crystal; space group; system; functional; remark; result
wurtzite ZnO; P63mc; Pt on Zn's site, neutral, 2 unpaired electrons, Pt relaxed off the site, 1e20 defects/cm³; PBEsol (partly with r²SCAN force constants) + T-matrix and Boltzmann transport; "the same calculation in r2SCAN missed its lab check; leaves out scattering by the defect's spin or reorientation; sensitive to a small gap between the defect's levels"; "in-plane (⊥ c) lattice thermal conductivity at 300 K 20.0 W/m-K; lattice contribution to the thermal conductivity in the c direction at 300 K 24.3 W/m-K"
beta-gallium sesquioxide; -; O-site Br, threefold-coordinated O site with two octahedral Ga neighbors, charge state +1, free-carrier scattering neglected, defect concentration 1×10²⁰ cm⁻³, lattice parameters b < c < a; r²SCAN + T-matrix and Boltzmann transport; "this method missed its lab check on dopants that give free carriers; the defect's scattering is probably a little low"; "a-axis phonon thermal conductivity at 300 K 12.0 W/m-K; κL along b at 300 K 18.1 W/m-K; phonon thermal conductivity normal to the (001) plane at 300 K 15.5 W/m-K"
bixbyite In2O3; Ia-3; interstitial Ni, charge +2, 2 unpaired electrons, no free-carrier scattering, 1e20 defects/cm³; PBEsol (partly with r²SCAN force constants) + T-matrix and Boltzmann transport; "the same calculation in r2SCAN missed its lab check on dopants that give free carriers; the defect's scattering is probably a little low; leaves out scattering by the defect's spin or reorientation"; "lattice contribution to thermal conductivity at 300 K including boundary scattering with Lb = 20 nm 3.10 W/m-K; lattice contribution to thermal conductivity at 300 K including boundary scattering with Lb = 100 nm 4.94 W/m-K; lattice contribution to thermal conductivity at 300 K including boundary scattering with Lb = 1000 nm 8.24 W/m-K"
4H-carborundum; -; C-site Cr, 4H polytype, quasi-cubic C site, neutral charge state with 2 unpaired electrons, Cr relaxed off-site into an interstitial–vacancy-like pair, defect concentration 1 × 10²⁰ cm⁻³, directionally averaged; HSE06 (partly with r²SCAN force constants) + T-matrix and Boltzmann transport; "the same calculation in r2SCAN missed its lab check; leaves out scattering by the defect's spin or reorientation; from a small supercell, whose images affect the defect strongly"; "lattice contribution to thermal conductivity at 300 K including boundary scattering with Lb = 20 nm 21.7 W/m-K; lattice contribution to thermal conductivity at 300 K including boundary scattering with Lb = 100 nm 40.3 W/m-K; lattice contribution to thermal conductivity at 300 K including boundary scattering with Lb = 1000 nm 68.8 W/m-K"